DFT (r2SCAN) gives the neutral point defect Vac_La in tetragonal IrNi3La2Ge4 (P4mm) (La-rich regime) an E_form of 4.6 eV.